First-principles data

According to rev-vdW-DF2, an ordered monolayer of the phosphonic acid C4H11O3P (R-PO(OH)2 → RPO3H* + H*, R = butyl, H* on a surface anion) on bare (1̄11)-oriented monoclinic ZrO₂ surface (4.51 molecules per square nanometre, with 2 in the computational cell) (remark: a proton has passed between the heads, so the equation gives their average form) has a number of gauche torsions along the tails, Ng of 0 per cell, a number of adsorbate–surface bonds averaged over the molecules of 1.5 per molecule and a mean d(O_mol–Zr_surf) of 2.18 angstrom.
At the rev-vdW-DF2 level, an ordered monolayer of the phosphonic acid C4H11O3P (R-PO(OH)2 → RPO3* + H2, R = butyl) on bare Mo(110) substrate (3.58 molecules per square nanometre, with 1 in the computational cell) shows a number of gauche torsions along the tails, Ng of 0 per cell, a number of adsorbate–surface bonds averaged over the molecules of 5 per molecule and a mean d(O_mol–Mo_surf) of 2.25 angstrom.
According to rev-vdW-DF2, an ordered monolayer of the phosphonic acid C6H6F9O3P (R-PO(OH)2 → RPO3H* + ½ H2, R = 1H,1H,2H,2H-perfluorohexyl) on bare Cu(111) substrate (3.64 molecules per square nanometre, with 2 in the computational cell) has a number of gauche torsions along the tails, Ng of 0 per cell, a number of adsorbate–surface bonds averaged over the molecules of 3 per molecule and a mean d(O_mol–Cu_surf) of 2.20 angstrom.
At the rev-vdW-DF2 level, an ordered monolayer of the carboxylic acid C7H5F9O2 (R-COOH → RCOO* + H*, R = 1H,1H,2H,2H-perfluorohexyl, H* on a surface anion) on bare Cu2O(111) (2.15 molecules per nm², 2 per cell) (remark: a non-stoichiometric surface may be more stable; protons moved, so the layer isn't quite the equation's product; includes a rearrangement of the surface) shows a number of gauche torsions along the tails, Ng of 0 per cell, a number of adsorbate–surface bonds averaged over the molecules of 1 per molecule and a mean d(O_mol–Cu_surf) of 1.85 angstrom.
At the rev-vdW-DF2 level, an ordered monolayer of the phosphonic acid C8H19O3P (R-PO(OH)2 → RPO3H* + H*, R = octyl, H* on a surface anion) on bare wurtzite ZnO(10-10) (2.39 molecules per square nanometre, with 2 in the computational cell) (remark: protons moved, so the layer isn't quite the equation's product) shows a number of gauche torsions along the tails, Ng of 0 per cell, a number of adsorbate–surface bonds averaged over the molecules of 2 per molecule and a mean d(O_mol–Zn_surf) of 1.94 angstrom.
According to rev-vdW-DF2, an ordered monolayer of the amine C18H39N (R-NH2 → RNH2*, R = octadecyl) on bare Co(0001) substrate (5.44 molecules per square nanometre, with 2 in the computational cell) has a number of gauche torsions along the tails, Ng of 0 per cell, a number of adsorbate–surface bonds averaged over the molecules of 1 per molecule and a mean d(N_mol–Co_surf) of 2.15 angstrom.
At the rev-vdW-DF2 level, an ordered monolayer of the phosphonic acid C12H27O3P (R-PO(OH)2 → RPO3H* + H*, R = dodecyl, H* on a surface anion) on pristine α-Al₂O₃(0001) (3.41 molecules per square nanometre, with 2 in the computational cell) (remark: protons moved, so the layer isn't quite the equation's product; includes a rearrangement of the surface) shows a number of gauche torsions along the tails, Ng of 0 per cell, a number of adsorbate–surface bonds averaged over the molecules of 2 per molecule and a mean d(O_mol–Al_surf) of 1.81 angstrom.
According to rev-vdW-DF2, an ordered monolayer of the amine C10H6F17N (R-NH2 → RNH2*, R = 1H,1H,2H,2H-perfluorodecyl) on bare (1̄11)-oriented monoclinic HfO₂ surface (2.29 molecules per square nanometre, with 1 in the computational cell) has a number of gauche torsions along the tails, Ng of 0 per cell, a number of adsorbate–surface bonds averaged over the molecules of 1 per molecule and a molecule–substrate bond length d(N–Hf) of 2.37 angstrom.
At the rev-vdW-DF2 level, an ordered monolayer of the silanetriol C11H26O3Si (O-H* + R-Si(OH)3 → O-Si(OH)2R* + H2O, R = undecyl) on (101) face of α-cristobalite (SiO₂) bearing 4.9 single silanol groups per square nanometre (2.45 molecules per square nanometre, with 1 in the computational cell) (remark: the silanes aren't cross-linked) shows a number of gauche torsions along the tails, Ng of 1 per cell, a number of adsorbate–surface bonds averaged over the molecules of 1 per molecule and a molecule–substrate bond length d(Si–O) of 1.66 angstrom.
According to rev-vdW-DF2, an ordered monolayer of the amine C12H27N (R-NH2 → RNH2*, R = dodecyl) on bare TiN(100) (3.74 molecules per nm², 1 per cell) has a number of gauche torsions along the tails, Ng of 0 per cell, a number of adsorbate–surface bonds averaged over the molecules of 1 per molecule and a molecule–substrate bond length d(N–Ti) of 2.32 angstrom.
According to rev-vdW-DF2, an ordered monolayer of the thiol C4H10S (R-SH → RS* + ½ H2, R = butyl) on bare Ru(0001) substrate (3.97 molecules per square nanometre, with 1 in the computational cell) has a number of gauche torsions along the tails, Ng of 0 per cell, a number of adsorbate–surface bonds averaged over the molecules of 2 per molecule and a mean d(S_mol–Ru_surf) of 2.35 angstrom.
According to rev-vdW-DF2, an ordered monolayer of the thiol C11H24OS (R-SH → RS* + H*, R = 11-hydroxyundecyl, H* on a surface anion) on bare (001)-oriented monoclinic WO₃ surface (1.84 molecules per square nanometre, with 1 in the computational cell) (remark: protons moved, so the layer isn't quite the equation's product) has a number of gauche torsions along the tails, Ng of 0 per cell, a number of adsorbate–surface bonds averaged over the molecules of 1 per molecule and a molecule–substrate bond length d(S–W) of 2.81 angstrom.
According to rev-vdW-DF2, an ordered monolayer of the phosphonic acid C8H19O3P (R-PO(OH)2 → RPO3H* + ½ H2, R = octyl) on bare Ir(111) substrate (5.24 molecules per square nanometre, with 1 in the computational cell) has a number of gauche torsions along the tails, Ng of 0 per cell, a number of adsorbate–surface bonds averaged over the molecules of 2 per molecule and a mean d(O_mol–Ir_surf) of 2.16 angstrom.
At the rev-vdW-DF2 level, an ordered monolayer of the carboxylic acid C5H10O2 (R-COOH → RCOO* + ½ H2, R = butyl) on bare Au(111) (3.92 molecules per nm², 2 per cell) (remark: without the herringbone reconstruction) shows a number of gauche torsions along the tails, Ng of 0 per cell, a number of adsorbate–surface bonds averaged over the molecules of 2 per molecule and a mean d(O_mol–Au_surf) of 2.24 angstrom.
According to rev-vdW-DF2, an ordered monolayer of the carboxylic acid C13H26O2 (R-COOH → RCOO* + ½ H2, R = dodecyl) on bare Ta(110) substrate (5.21 molecules per square nanometre, with 2 in the computational cell) (remark: a carboxylate has bent over, and binds through its carbon too) has a number of gauche torsions along the tails, Ng of 0 per cell, a number of adsorbate–surface bonds averaged over the molecules of 4.5 per molecule, a mean d(O_mol–Ta_surf) of 2.15 angstrom and a mean d(C_mol–Ta_surf) of 2.57 angstrom.
At the rev-vdW-DF2 level, an ordered monolayer of the thiol C6H5F9S (R-SH → RS* + ½ H2, R = 1H,1H,2H,2H-perfluorohexyl) on bare W(110) substrate (2.36 molecules per square nanometre, with 1 in the computational cell) shows a number of gauche torsions along the tails, Ng of 0 per cell, a number of adsorbate–surface bonds averaged over the molecules of 3 per molecule and a mean d(S_mol–W_surf) of 2.43 angstrom.